Simulation summary

PET-OMat-S (machine-learned potential) gives InGaAsBi (space group P-4m2, #115) a shear modulus (VRH average) of 19.97 GPa, a Hill-averaged Young's modulus of 51.32 GPa, a single-crystal elastic constant C11 of 67.56 GPa, a single-crystal elastic constant C12 of 20.45 GPa, a single-crystal elastic constant C13 of 31.13 GPa and a single-crystal elastic constant C33 of 56.87 GPa.
r2SCAN predicts that NaBiSSe (space group R3m) has a heat of formation of -0.9 eV atom⁻¹.